Computed values

formula	system	method	recoil atom kinetic energy after 881.63 fs [eV]
Sb₂Te₃	Te primary knock-on atom (PKA), tetradymite structure, site with 3 Sb neighbours, 140 atoms, T = 0 K, r2SCAN+rVV10 lattice, knock-on along [-1 0.34 0.66 -0.45] at 100° to the closest bond direction, path passing 1.7 Å from the Te atom 3.5 Å ahead, one run, E_PKA = 17.2 eV	r²SCAN molecular dynamics	0.12